Simulation summary

Task: estimate the rev-vdW-DF2//r2SCAN+rVV10 result for the reaction SiH4(g) → SiH3* + H* (dissociative adsorption; SiH3 goes to the Ge atom and H to the Si atom) at the two atoms of one dimer (bare Si and bare Ge) on otherwise hydrogen-terminated Si(001) 2x1 surface (2.36 nm² surface cell) (remark: r2SCAN+rVV10 missed its lab check on barriers).
Answer: surface reaction barrier from the adsorbed reactant, E_act 0.38 eV, TS energy vs. separated reactants 0.06 eV, reverse barrier height Eb,rev 1.91 eV and overall energy barrier (largest rise from any state to a later one) 0.38 eV

Q: What does ωB97M-V//r2SCAN+rVV10 give for the reaction N-H* + SiCl4 → N-SiCl3* + HCl on amorphous Si3N4 with 4.3 NH2 and 4.3 NH per nm² (1.16 nm² cell) (remark: r2SCAN+rVV10 missed its lab check on barriers; includes a surface proton's move; its edge-sharing tetrahedra may be unusually reactive; one patch of a glass that a learned potential made; the slab has a lower form)?
A: The ETS − EIS, with the adsorbed state as initial state (IS) is 0.78 eV.

Q: What does HSE06-D3(BJ)//r2SCAN+rVV10 with a CCSD(T) cluster correction give for the reaction Br* + H* → HBr(g) (recombinative desorption) at two neighbouring rebonded atoms at a step's foot (Si-Br and Si-H) on otherwise Cl-terminated Si(001)-(2×1) with rebonded SB steps (4.73 nm² surface cell) (remark: r2SCAN+rVV10 missed its lab check on barriers; the saddle may be that of another motion)?
A: The ΔE‡ is 2.98 eV and the reverse activation energy from the adsorbed products is 0.06 eV.

Task: estimate the optB88-vdW//r2SCAN+rVV10 result for the reaction O-H* + B2H6 → O-BH2* + BH3* + H2 (with further changes of bonds) on methylated amorphous SiO2 (a model of SiOCH), with 2.8 Si-CH3 and 1.4 OH per nm² (1.45 nm² cell) (remark: r2SCAN+rVV10 missed its lab check on barriers; one patch of a glass that a learned potential made; other bonds change too; the slab may have a lower form).
Answer: ETS − EIS, with the adsorbed state as initial state (IS) 1.18 eV and apparent activation energy relative to the separated reactants 0.62 eV

Q: What does rev-vdW-DF2//r2SCAN+rVV10 give for the etch step CCl4(g) → CCl3 (near the surface, with no covalent bond to it) + Cl (on 1 Hf), where the CCl3 is held as a cation (CCl4 breaking its C-Cl bond) on bare (-111) surface of monoclinic HfO2 (1.31 nm² surface cell) (remark: not checked against measurements; the saddle may be that of another motion)?
A: The forward activation barrier starting from the adsorbed reactant is 0.94 eV, the ETS relative to the separated reactants is 0.28 eV, the transition-state energy relative to the final state, ETS − EFS is 0.08 eV and the overall barrier (largest rise from any state to a later one) is 0.94 eV.

Task: estimate the HSE06-D3(BJ)//r2SCAN+rVV10 result for the reaction C (second layer) + Si (top layer) → C (top layer) + Si (second layer) (direct exchange between the top two layers; the two bonded atoms swap places directly, with no adatom or vacancy to help) on Cl-covered Si(001)-2×1 (2.36 nm² surface cell) (remark: not checked against measurements).
Answer: ΔE‡ 3.22 eV and reverse activation energy from an intermediate 1.92 eV

Q: What does r2SCAN+rVV10 give for the etch step (*NH)(*O)SiF2 + HF(g) + H2O(g) → (*O)SiF3···*NH2 + H2O(g) (HF adding across the Si-N back bond, with H2O as the proton's relay; once the site has reacted with 1 HF) on NH2/OH/NH-terminated a-Si2N2O (1.7, 3.4 and 3.4 groups/nm², respectively) (site: Si, initial bonds (Å): F 1.58, F 1.60, O 1.62, N 1.68, cell area (nm²): 1.18) (remark: this method missed its lab check on barriers; a lower path may exist; its edge-sharing tetrahedra may be unusually reactive; one patch of a glass that a learned potential made; one site of one small amorphous model; the surface is metastable, as it has a lower form)?
A: The E(TS) − E(adsorbed reactants) is 1.25 eV and the ETS (relative to separated reactants) is -0.09 eV.

Task: estimate the ωB97M-V//r2SCAN+rVV10 result for the reaction O-H* + Si(nPr)Cl3 → O-Si(nPr)Cl2* + HCl (first ligand exchange) on hydroxylated α-Al2O3(0001), with 15.3 bridging OH per nm² (1.37 nm² cell) (remark: r2SCAN+rVV10 missed its lab check on barriers).
Answer: surface reaction barrier from the adsorbed reactant, E_act 1.25 eV, TS energy vs. separated reactants 0.51 eV, reverse activation energy from an intermediate 1.28 eV and overall activation energy, largest rise from any state to a later one, with desorption included 1.25 eV